Simulation summary

- trigonal Ti-Cu-Ni-Al compound Ti$_4$CuNiAl$_6$ [P$\bar{3}$m1]: HISS magnetic moment 0.4 μB/atom
- rhombohedral KCrSeTe [R3m], (11$\bar{2}$0) surface plane, d$_{slab}$ = 5.9 Å: r²SCAN+rVV10 magnetic moment 0.8 μB/atom
- tetragonal Ba$_2$SrFeO$_6$ (barium strontium iron oxide) [I4/m]: HSE06 magnetic moment 0.4 μB/atom
- Pd4Ni, (001) film, about 9 Å thick ({100} on the underlying cubic axes), with Au for the outermost Pd: PBEsol magnetic moment 0.3 μB/atom